Simulation summary

## rutile germania, Ga substitutional on Ge paired with an Al substitutional on Ge, charge -1, spin 1/2, about Cs symmetry, nucleus: Ge with 6 O at 1.86 to 1.93 Å, 3.32 Å from the atom with the most spin
r2SCAN on HSE06 geometries results
quadrupole coupling eQVzz/h of ⁷³Ge: -21.3 MHz
net spin on the atom (in its Voronoi cell): -0.002 electrons